Computed values

BiZnO2I (space group P21/m)
functional: r2SCAN+rVV10
mean electron effective mass: 0.78 m_e